First-principles data

gaseous CaBr2 by PBE0-D3(BJ) => central-atom-to-ligand Ca-Br distance 2.600 angstrom, q(Ca) of the central atom, IAO 1.79 e, atoms-in-molecules (AIM) charge of the central Ca atom 1.61 e